First-principles data

[r²SCAN] Ba2Ni2Ga3 in C2/m: hyperbolic bandwidth = 0.00 eV, absorptive part ε2 of the interband dielectric function averaged from 800 to 2500 nm = 29